MnFe$_{2}$S$_{4}$ (manganese iron sulfide) in C2 was studied in DFT (r2SCAN), where its net magnetization equals 0.00 μB per atom. Within hybrid DFT (HSE06), SrMgF$_{4}$ (strontium magnesium fluoride) in Cmc2$_{1}$ is found to have a calculated smallest direct gap of 9.15 eV. Within DFT (r2SCAN), ReSiO4 in I41md is found to have a calculated smallest direct gap of 0.54 eV. Within r2SCANh, Zn$_{2}$Ag$_{2}$TeO$_{6}$ in C2/m is found to have a volume of 13.8 Å^3/atom. Within DFT-PBE, Ruddlesden–Popper V$_{2}$Sr$_{3}$O$_{7}$ is found to have a formation energy from the elements of -2.75 eV per atom. SnBr2 in Pnma was studied in hybrid DFT (HSE06), where its calculated smallest direct gap equals 3.17 eV. In the lab, SnBr2 (Pnma) shows a band gap of 3.4 eV. Within DFT (r2SCAN), Li$_{3}$Mn$_{4}$O$_{7}$ (lithium manganese oxide) in R3 is found to have a formation energy from the elements of -2.12 eV per atom. Ba4HgZnP4 in Cm was studied in r2SCAN+rVV10, where its net magnetization equals 0.00 μB per atom. GdAu$_{2}$Cd intermetallic in Fm$\bar{3}$m was studied in DFT (r2SCAN), where its density ρ equals 12.99 g/cm³, its energy above the lowest-energy combination of other phases equals -30 meV atom⁻¹, its E$_{coh}$ equals 3.67 eV per atom and its DOS at the Fermi level equals 0.55 per eV per atom. Within DFT (r2SCAN), Zr2NiP in P21/m is found to have a formation energy from the elements of -0.92 eV per atom. Within DFT-PBEsol, Ti$_{4}$Nb$_{13}$ intermetallic in I4/m is found to have a density ρ of 7.93 g/cm³ and a DOS at the Fermi level of 1.85 per eV per atom. Within r2SCAN+rVV10, Na$_{2}$PdO$_{2}$ (sodium palladium oxide) in Immm is found to have a net magnetization of 0.00 μB per atom. Within DFT-PBE, cubic TmPd4In3 in Im-3m, #229 (remark: 4f moments left out) is found to have a net magnetization of 0.00 μB per atom. Within DFT (r2SCAN), Sc$_{5}$As$_{3}$P in P4/nmm (remark: the magnetic order is undecided) is found to have a largest atom-resolved magnetic moment of 0.33 μB, a saturation magnetic polarisation J$_{s}$ of 0.03 T, a magnitude of the spin polarisation of the Fermi-level density of states of 10 % and an energy of the lowest non-ferromagnetic order relative to the ferromagnetic state of 0.0 meV per magnetic atom. spinel Rh$_{2}$ZnO$_{4}$ was studied in DFT (r2SCAN), where its net magnetization equals 0.00 μB per atom. Within DFT (r2SCAN), W$_{3}$ReB$_{4}$ (tungsten rhenium boride) in Pmm2 is found to have a net magnetization of 0.00 μB per atom. Within DD-r2SCANH with spin-orbit coupling, CsTlTi$_{2}$O$_{5}$ (cesium thallium titanium oxide) in Cm is found to have an excess of the smallest direct bandgap over the fundamental bandgap at the DD-r2SCANH level of 0.02 eV. Li$_{5}$Fe$_{2}$N$_{4}$ (lithium iron nitride) in C2 was studied in DFT (r2SCAN), where its net magnetization equals 0.09 μB per atom. Within DFT (r2SCAN), LiAlC$_{2}$N$_{4}$ in Pmma is found to have a formation energy from the elements of -0.58 eV per atom. Within r2SCAN+rVV10, Mn5AsTe8 in P3m1 is found to have a net magnetization of 0.00 μB per atom. LiCN in R3m was studied in DFT (r2SCAN), where its net magnetization equals 0.00 μB per atom. SrPd2Zn2 in I4/mmm was studied in r2SCAN+rVV10, where its bulk modulus B equals 85 GPa. BSF in P3m1 (scheme: MBD, parts: layers) was studied in PBE+MBD, where its atomic volume (PBE+MBD) equals 14.10 Å^3/atom and its exfoliation energy in PBE+MBD equals 13.3 meV/Å². NpAuHg intermetallic in P6$_{3}$/mmc was studied in DFT (r2SCAN), where its largest atom-resolved magnetic moment equals 3.90 μB, its saturation magnetic polarisation J$_{s}$ equals 0.00 T, its magnitude of the spin polarisation of the Fermi-level density of states equals 0.0 % and its energy of the lowest non-ferromagnetic order relative to the ferromagnetic state equals -109 meV per magnetic atom. KCrF3 in I4/mcm (start: HSE06) was studied in DFT (HSE06), where its HSE06 generalized Kohn–Sham gap underlying the G₀W₀ calculation equals 3.43 eV. Fe$_{2}$Ga$_{2}$S$_{5}$ (iron gallium sulfide) in P6$_{3}$/mmc was studied in r2SCAN+rVV10, where its density ρ equals 4.02 g/cm³, its energy above the lowest-energy combination of other phases equals 36 meV atom⁻¹ and its E$_{coh}$ equals 4.13 eV per atom. Within hybrid DFT (HSE06), Li2CuN in C2/m is found to have a volume of 10.6 Å^3/atom. Within DFT (r2SCAN), GdPt$_{3}$P (gadolinium platinum phosphide) in P4/nmm is found to have a volume of 17.7 Å^3/atom. Within DFT (r2SCAN), U2Co3Si in P63/mmc is found to have a net magnetization of 0.00 μB per atom. Cs$_{2}$PtP$_{2}$ (cesium platinum phosphide) in Cmcm was studied in an optimally tuned hybrid (PBE-based, with a spin-orbit correction), where its calculated band gap indirectness (E$_{dir}$ − E$_{g}$) from the optimally tuned hybrid equals 0.22 eV. KMn2As2 in I4/mmm was studied in DFT (r2SCAN), where its volume equals 22.7 Å^3/atom. Within DFT (r2SCAN), KCuZrTe$_{3}$ (potassium copper zirconium telluride) in Cmcm is found to have a net magnetization of 0.00 μB per atom.